First-principles data

At the EAM (force field) level, the (110) surface of TaWMo (I4mm) (4.5 Å film) shows a surface energy of 2.21 J/m2.
At the PBEsol level, the (101) tetragonal Hf2N2O surface (I4/mmm, no. 139) (7.4 Å film) shows a calculated band gap of 2.63 eV.
At the PBE level, FeSi-type RuSi (P213, no. 198) shows an energy of formation of -0.63 eV/atom. In experiments on RuSi (phase not stated), the formation enthalpy is -84.5 kJ/mol (298 K).
According to MS2, the (10-10) layered hexagonal AlN surface (P63/mmc, no. 194) (11.4 Å film) has an ionization energy of 4.72 eV. Experiment gives AlN (P63mc) an ionisation energy of 9.5 eV (air-exposed epitaxial film, unchanged after sputter and anneal, synchrotron ARUPS).
At the optB88-vdW level, rhombohedral GeLu2TiO6 (R3, no. 146) shows a mean electron mass of 1.87 m_e.
According to PBE, monoclinic Ru2PtNi intermetallic (C2/m, no. 12) has a calculated band gap of 0.00 eV.
At the PBEsol level, hexagonal cesium magnesium chloride CsMgCl3 (P63/mmc, no. 194) shows a volume of 27.6 Å³/atom.
According to r2SCAN0, neutral interstitial Zr in orthorhombic hafnium zirconium oxide Hf3ZrO8 (Pmm2, no. 25) (24-atom cell) has a calculated widest gap near the Fermi level of 3.530 eV and a calculated gap between filled and empty levels of 2.337 eV.
According to PBE, a neutral missing Si atom (site 1 of 4) in monoclinic zirconium titanium platinum silicide ZrTiPt2Si4 (Pm, no. 6) (32-atom cell) (remark: doubtful: the average over energy may be far from the value at the Fermi level itself, and can even change the other way) has a density of states within about 0.4 eV of the Fermi level of 0.453 states/eV per atom.
At the PBEsol level, Y3Ga2InN6 (Cm) shows a density of 6.685 g/cm³, a mean distance to the nearest neighbour of 2.201 Å, a lattice constant a of 16.70 Å, a lattice constant b of 3.277 Å, a lattice constant c of 5.787 Å and a β of the conventional cell of 108.3 °.
At the SCAN level, tetragonal cesium manganese phosphide CsMn2P2 (I4/mmm, no. 139) (remark: doubtful: it includes the strain energy of another functional's geometry) shows an energy of formation of -0.54 eV/atom.
At the r²SCAN level, MnFeNi (P3m1) shows a density of states within about 0.4 eV of the Fermi level of 1.303 states/eV per atom.